Compound & Symmetry & Case & Method & Remark & Result \\
\hline
beta-Si3N4 & P63/m & interstitial H next to interstitial H, net spin 0 μB at charge +2 and 1 μB at charge +1 & r²SCAN & one charge is never the lowest (negative U); the pair isn't bound at some charges; from an extrapolated curve; such values missed their lab check & relaxation energy (charge +1, from the geometry of charge +2) 2.15 eV \\
α-cristobalite SiO2(101) with 4.9 single silanols per nm² & - & etch step (*O)SiF3 + HF(g) + H2O(g) → *OH + H2O(g) + SiF4(g) (HF breaking the last Si-O back bond, with H2O as the proton's relay; once the site has reacted with 2 HF), 1.63 nm² cell & ωB97M-V//r²SCAN+rVV10 & r2SCAN+rVV10 missed its lab check on barriers & activation barrier (from an intermediate) 0.88 eV; transition-state energy (relative to the separated reactants) -0.30 eV; reverse barrier (from the adsorbed products) 0.71 eV; overall barrier (largest rise from any state to a later one, desorption included) 1.12 eV \\
HfZrO$_{4}$ (hafnium zirconium oxide) & Pc & $\mathrm{La_{Hf}}$–$\mathrm{W_{Hf}}$ pair, polar orthorhombic phase, Hf and Zr in alternate (001) planes, charge +1, atom: O with 1 W at 1.81 Å, 1 Zr at 2.34 Å and 1 La at 2.49 Å, 1.8 Å from the defect & r²SCAN & - & Bader charge of O (ground state) -1.11 e; change in the Bader charge of O (from the perfect crystal) 0.21 e \\
Ga-Zn-O in the amorphous phase (Ga:Zn at. ratio 1:5) & - & Zn atom (bonded to 4 O and 1 H; to 4 O without the defect; 1.78 Å from the defect) at an O vacancy holding one H (charge +1; as H on metal; the missing O was bonded to 1 Ga and 3 Zn; nearest metals Zn at 1.9 Å, Ga at 2.0 Å, Zn at 2.0 Å, Zn at 2.4 Å and Zn at 3.1 Å) & LAK on r²SCAN geometries & such values missed their lab check; a learned potential made the glass & quadrupole coupling C_Q of ⁶⁷Zn 21.4 MHz \\
monoclinic ZrO$_{2}$ & P2$_{1}$/c & $\mathrm{Si_{Zr}}$–$\mathrm{Ti_{Zr}}$ pair, charge +1, spin 1/2, about C1 symmetry & PBEsol on HSE06 geometries & a lower, rearranged state exists & net spin on all the O atoms 1.01 electrons; net spin on all the Si atoms 0.00 electrons; net spin on all the Ti atoms 0.00 electrons; net spin on all the Zr atoms -0.01 electrons \\
polar orthorhombic HfO$_{2}$ & Pca2$_{1}$ & $\mathrm{Si_{Hf}}$–$\mathrm{V_{O}}$ pair, charge -1, spin 1/2, on the O site with 3 Hf at a mean 2.10 Å, about C1 symmetry, nucleus: Hf with 6 O at 2.00 to 2.29 Å, 3.28 Å from the atom with the most spin & HSE06 & the electron may be partly the host's own & net spin on the atom (in its Voronoi cell) 0.076 electrons; net s spin on the atom (in its PAW sphere) 0.001 electrons; net p spin on the atom (in its PAW sphere) 0.002 electrons; net d spin on the atom (in its PAW sphere) 0.042 electrons \\
solid Os2(C5Me5)2H4 & - & molecular crystal, space group P2/c, 2 formula units per primitive cell & r²SCAN+rVV10//rev-vdW-DF2 & the same calculation in rev-vdW-DF2 missed its lab check on differences between like compounds; melting and decomposition are ignored; a very soft mode may overstate the entropy and pressure & log10 of the vapor pressure in Pa (25 °C) -6.8; log10 of the vapor pressure in Pa (125 °C) -0.6; log10 of the vapor pressure in Pa (175 °C) 1.5; log10 of the vapor pressure in Pa (225 °C) 3.1; sublimation temperature at a vapor pressure of 1 Torr 467 K \\
Cu$_{2}$O (bulk) & Pn-3m & etch reaction 1/2 Cu2O(s) + HCl(g) + PMe3(g) → CuCl(PMe3)(g) + 0.5 H2O(g) & rev-vdW-DF2//r²SCAN+rVV10 & only r2SCAN+rVV10 has a lab check's verdict & overall reaction energy per atom removed -0.82 eV \\
InF$_{3}$ (01$\bar{1}$2) & - & ligand transfer F* + B(CH3)3 → CH3* + BF(CH3)2, which hands CH3 to a top In atom (originally bonded to 6 F), 1.17 nm² cell & r²SCAN+rVV10 & - & length of the new C-In bond in the product 2.14 Å \\
In-Zn-O in the amorphous phase (In:Zn at. ratio 1:3) & - & O atom (neighbours Zn at 1.86 Å (which has 3 O), Zn at 1.95 Å (4 O), Zn at 2.02 Å (4 O), Zn at 2.12 Å (5 O); 2.69 Å from the defect) at an O vacancy (charge +2; the missing O was bonded to 1 In and 3 Zn; nearest metals Zn at 2.2 Å, Zn at 2.4 Å, Zn at 2.4 Å, In at 2.6 Å and Zn at 3.1 Å), 1 eV broadening, energy scale calibrated to ZnO's measured peak & r²SCAN with a full core hole & such values missed their lab check; a learned potential made the glass & onset of the O K-edge absorption (where the cross-section reaches 0.25 Mb) 531.44 eV; centroid of the O K-edge absorption (over 528 to 548 eV) 539.15 eV; peak energy of the O K-edge absorption (1st of 5 peaks) 534.3 eV; peak energy of the O K-edge absorption (2nd of 5 peaks) 537.8 eV; peak energy of the O K-edge absorption (3rd of 5 peaks) 540.7 eV; peak energy of the O K-edge absorption (4th of 5 peaks) 543.2 eV \\
the gas-phase oxidative addition PtCl2(CO) + H2S → PtH(SH)Cl2(CO) & - & - & transition-state theory with Eckart tunneling on r²SCAN-D4//ωB97X-D3(BJ) & the same calculation in ωB97M-V missed its lab check on rates; overstated, as the saddle lies below the reactants; may be far slower at low pressure; the pair may be trapped as a complex & log10 of the rate constant in cm³ molecule⁻¹ s⁻¹ (100 °C, high-pressure limit) -9.7; log10 of the rate constant in cm³ molecule⁻¹ s⁻¹ (200 °C, high-pressure limit) -10.2; log10 of the rate constant in cm³ molecule⁻¹ s⁻¹ (300 °C, high-pressure limit) -10.7; log10 of the rate constant in cm³ molecule⁻¹ s⁻¹ (400 °C, high-pressure limit) -11.1 \\
bare hex-La$_{2}$O$_{3}$(0001) & - & ordered monolayer of the alcohol C10H5F17O (R-OH → RO* + H*, R = 1H,1H,2H,2H-perfluorodecyl, H* on a surface anion), 2.49 molecules per nm², 1 per cell & rev-vdW-DF2 & this kind of calculation missed its lab check; such tilts were far too large; includes a rearrangement of the surface & tilt of the tails from the surface normal 37 degrees \\
Al$_{2}$SbAs & P$\bar{4}$m2 & $\mathrm{Ir_{Al}}$ center, an ordered alloy & r²SCAN+rVV10 with HSE06 band edges & - & zero phonon line (electron capture at charge +1) 0.88 eV; relaxation energy (electron capture at charge +1) 0.15 eV; mean phonon energy (electron capture at charge +1) 27 meV; lower bound on the Huang Rhys factor (electron capture at charge +1) 5.8; classical barrier to nonradiative capture (electron capture at charge +1) 0.85 eV; emission width at 300 K (electron capture at charge +1) 0.22 eV \\
CoCl$_{2}$* → CoCl* + Cl* on Co/Si-terminated CoSi(100) with 3.4 preadsorbed N(CH$_{3}$)$_{2}$ per nm² & - & 1.17 nm² cell & harmonic transition-state theory on optB88-vdW//rev-vdW-DF2 & the same calculation in rev-vdW-DF2 missed its lab check on clean surfaces' barriers & log10 of the forward rate constant in s⁻¹ (200 °C) 9.1; log10 of the forward rate constant in s⁻¹ (300 °C) 9.8; log10 of the forward rate constant in s⁻¹ (400 °C) 10.3; log10 of the backward rate constant in s⁻¹ (300 °C, per site at unit coverages) 3.8; log10 of the reaction probability per collision from the gas (300 °C, if the layer doesn't block it) 0.0 \\
alpha-Al2O3 & R-3c & La on Al's site next to La on Al's site, charge +1, spin 1/2, about C1 symmetry, nucleus: O with 4 Al at 1.84 to 1.99 Å, 2.57 Å from the atom with the most spin & r²SCAN on HSE06 geometries & in a test radical the isotropic part was over 25% off the all-electron value & isotropic ¹⁷O hyperfine coupling a -4.72 MHz; axial ¹⁷O hyperfine coupling b (A∥ = a + 2b) -5.64 MHz \\
Ga-Zn-O in the amorphous phase (Ga:Zn at. ratio 1:1) & - & Ga atom (bonded to 4 O; 3.12 Å from the defect) at an O vacancy holding one H (charge -1; as H on metal; the missing O was bonded to 2 Ga and 1 Zn; nearest metals Ga at 1.4 Å, Ga at 2.0 Å, Zn at 2.0 Å, Ga at 3.3 Å and Ga at 3.5 Å) & HSE06 on r²SCAN geometries & such values missed their lab check; a learned potential made the glass; metals trap two of the electrons; includes a lasting rearrangement of the glass & quadrupole coupling C_Q of ⁷¹Ga 17.2 MHz \\
amorphous In-Ga oxide (In:Ga = 2:1) & - & In atom (bonded to 5 O; 3.61 Å from the defect) at an O vacancy holding one H (charge -1; as H on metal; the missing O was bonded to 2 In and 1 Ga; nearest metals Ga at 1.9 Å, In at 2.2 Å, In at 2.3 Å, In at 3.0 Å and In at 3.6 Å) & HSE06 on r²SCAN geometries & such values missed their lab check, which had only other elements; a learned potential made the glass; it may ionize in a larger cell; metals trap two of the electrons, and in HSE06 such forms are almost never as stable as charge +1; includes a lasting rearrangement of the glass & quadrupole coupling C_Q of ¹¹⁵In -167 MHz \\
reaction Ni(Me-amd)2(g) + BH3(g) → Ni(s) + BH2N(C(CH3)(NCH3))(CH3)(g) + HMe-amd(g) & - & HMe-amd: N,N'-dimethylacetamidine, Me-amd: N,N'-dimethylacetamidinate & r²SCAN+rVV10//rev-vdW-DF2 & this method missed its lab check, putting depositions too far uphill & electronic reaction energy -2.77 eV; reaction free energy with each gas at 1 bar (200 °C) -2.62 eV; reaction free energy with each gas at 1 bar (300 °C) -2.61 eV; reaction free energy with each gas at 1 bar (400 °C) -2.61 eV \\
the aqueous cleavage of the In-O bond of [In(OH)3-OSi(OH)3]⁻ (a cluster model of a silicate of In) by HF & - & 3 further explicit waters, etchant at 1 mol/L, a path on which the metal first binds the new group & PBE0-D3(BJ)/SMD//B3LYP-D4 & this method missed its lab check; the change with temperature is unreliable; the metal has fewer neighbors than in many solids, so may react far more easily than its film; the metal may hold too few waters; ωB97M-V's barriers on metals are below measured ones; forms with a further bridge, which can be much lower, were left out & log10 of the Eyring rate per bond in s⁻¹ (80 °C, 1 mol/L of etchant) 8.8 \\
monolayer h-BN under 1.5% of biaxial tension & - & - & r²SCAN+rVV10 & a thin slab's edges, which may be those of its other face & valence band maximum relative to the vacuum level -6.10 eV; conduction band minimum relative to the vacuum level -0.86 eV \\
diamond-cubic Ge & Fd-3m & B on Ge's site next to S on Ge's site, at the measured lattice, charge 0, spin 1/2, about Cs symmetry, nucleus: Ge with 4 Ge at 2.44 to 2.45 Å, 3.94 Å from the atom with the most spin, mean of 2 alike & PBEsol on HSE06 geometries & - & net spin on the atom (in its Voronoi cell) 0.020 electrons \\
amorphous In-Zn oxide (In:Zn = 1:2) & - & In atom (bonded to 5 O at 2.09 to 2.19 Å), defect-free, quenched sample 4 & HSE06 on r²SCAN geometries & such values missed their lab check, which had only other elements; a learned potential made the glass & quadrupole coupling C_Q of ¹¹⁵In 315 MHz \\
BAs (F-43m) with Be replacing 1.56% of the B atoms (5.7×10²⁰ cm⁻³) & - & periodic array of neutral dopants, at the undoped r2SCAN lattice, no spin-orbit coupling & TASK on r²SCAN geometries & the same calculation in HSE06 missed its lab check & optical effective mass (undoped host with as many holes in rigid bands) 0.292 m_e; unscreened plasma energy (undoped host with as many holes in rigid bands) 1.64 eV \\
reaction [Ga(C$_{10}$H$_{13}$N$_{2}$O$_{8}$)(H$_{2}$O)](aq) ⇌ [Ga(C$_{10}$H$_{12}$N$_{2}$O$_{8}$)]⁻(aq) + H$_{2}$O + H⁺(aq) & - & ligand, in any protonation state: ethylenediaminetetraacetate & PBE0-D3(BJ)/SMD//B3LYP-D4 with 12 explicit outer waters & the same calculation in ωB97M-V/SMD missed its lab check; the method's mean absolute error on like measurements is 2.2 log units; a structure keeps a stray imaginary mode & pKa at 25 °C 1.4 \\
Al/Al(111), single adatom at an A-type step with alternating Al and Sb edge atoms & - & - & PBEsol & the same calculation in r2SCAN+rVV10 missed its lab check on barriers; the adatom is metastable, as it's lower once it enters or rearranges the surface; the added element's arrangement is assumed & hopping barrier on the upper terrace 0.054 eV; hopping barrier along the step's foot 0.240 eV; barrier for descending the step by a hop, from its upper edge 0.481 eV; Ehrlich-Schwoebel barrier by a hop (descent saddle less terrace saddle) 0.582 eV; barrier for descending the step by exchange, from its upper edge 0.039 eV; Ehrlich-Schwoebel barrier by exchange (descent saddle less terrace saddle) 0.139 eV \\
Ga_Hf near the a-HfO$_{2}$/a-InGaZnO$_{4}$ interface & - & 5.9 Å into the amorphous HfO2 from interface 2, at a site bonded to 7 O & TASK & one site in one model; involves a charge at which the stack's own anions bond to each other; the same calculation in HSE06 missed its lab check & effective correlation energy U (charge 0) -0.72 eV \\
gas-phase ligand exchange Ta((CH3)3CN)(N(CH3)2)3 + SiH(CH3)3 → TaH((CH3)3CN)(N(CH3)2)2 + Si(CH3)3(N(CH3)2) & - & - & ωB97X-D3(BJ) & - & Ta-H distance (new bond in the first product) 1.82 Å; Ta-H Mayer bond order (new bond in the first product) 0.98; Hirshfeld charge on the Ta in the first product 0.59 e; Si-N distance (new bond in the second product) 1.74 Å; Si-N Mayer bond order (new bond in the second product) 1.07; Hirshfeld charge on the Si in the second product 0.41 e \\
cation-deficient wurtzite Zn$_{0.67}$Mg$_{0.33}$O with 4.17% of cation sites vacant to compensate Zr on 4.17% of cation sites & - & stress-free, one quasi-random Zn28Mg16Zr2O48 cell, uniform polarization reversal through the layered hexagonal structure & HSE06 on r²SCAN+rVV10 geometries & not checked against measurements & switching barrier 29.0 meV per formula unit \\
the reaction Si3H8* → SiH3SiH2* + SiH3* on Ru/Si-terminated CsCl-type RuSi(110) precovered with 14.4 Si per nm² & - & 0.97 nm² cell & harmonic transition-state theory on rev-vdW-DF2 & this method missed its lab check on clean surfaces' barriers & log10 of the forward rate constant in s⁻¹ (200 °C) 0.5; log10 of the forward rate constant in s⁻¹ (300 °C) 2.5; log10 of the forward rate constant in s⁻¹ (400 °C) 3.9; log10 of the reaction probability per collision from the gas (300 °C) -9.8 \\
HNMe2 adsorbed on GaAs(110), with one OH on each top Ga and one H on each top As & - & coverage 0.74 per nm², intact & r²SCAN+rVV10 & not checked against measurements; the surface is metastable, as it has a lower form; at best metastable, as a reacted form is lower in r2SCAN+rVV10; a bond of the surface opens & adsorption energy (negative if bound) -0.99 eV \\
WPt2 & Immm & (010) top surface, current along [100], single crystal with fully diffuse surfaces & r²SCAN + a Boltzmann size-effect model & not checked against measurements; its bulk resistivity comes from a calculation that missed its lab check & thin-film resistivity at 295 K (5 nm thick) 13.2 μΩ cm; thin-film resistivity at 295 K (10 nm thick) 11.0 μΩ cm; thin-film resistivity at 295 K (20 nm thick) 9.88 μΩ cm \\
4H-SiC & - & $\mathrm{S_{Si}}$ center, 4H polytype, charge 0, Cs symmetry, local vibrational mode: the 2nd highest of 4 found about its light atoms, mostly of atoms other than the defect's S, in a phonon gap & r²SCAN & - & share of the mode's kinetic energy (on a C 1.81 Å from the defect's S, the higher in share of 2 such) 0.36; share of the mode's kinetic energy (on a C 1.81 Å from the defect's S, the lower in share of 2 such) 0.30; share of the mode's kinetic energy (on the defect's S) 0.09 \\